DFT results

rev-vdW-DF2 run on chemisorbed S on stepped Ru(10-15), sulfur in the energetically favored site, area density 1.0 nm⁻² finished: frequency ν of the softest of the three localized S modes with the host held fixed = 144 cm-1, middle of three vibrational eigenfrequencies with only the S atom free to move = 195 cm-1, highest of three vibrational eigenfrequencies with only the S atom free to move = 276 cm-1